Calculated properties

α-cristobalite SiO2(101) with 4.9 single silanols per nm², reaction O-AlMe(OiPr)* + H → O-AlMe* + iPrOH (ligand's removal by a hydrogen atom; following O-H* + AlMe2(OiPr) → O-AlMe(OiPr)* + CH4; the grafted Al is bonded to one O and one OH of the surface), 1.63 nm² cell; ωB97M-V//r²SCAN+rVV10 (remark: not checked against measurements); activation barrier (from the adsorbed state) 0.93 eV; transition-state energy (relative to the separated reactants) 0.97 eV; reverse barrier (from the adsorbed products) 0.40 eV; overall barrier (largest rise from any state to a later one, desorption included) 1.23 eV
NH₂/H-terminated Si(100)-(2×1) (one of each per dimer, all NH₂ on one side of the row), etch step (*Si)2(*SiH)Si(NH2) + H2O(g) → (*Si)2(*SiH)Si(OH) + NH3(g) (H2O replacing NH2), computational cell spanning 1.18 nm² in the surface plane; rev-vdW-DF2//r²SCAN+rVV10 (remark: r2SCAN+rVV10 missed its lab check on barriers); activation barrier (from the adsorbed state) 0.72 eV; transition-state energy (relative to the separated reactants) 0.20 eV; reverse barrier (from the adsorbed products) 0.77 eV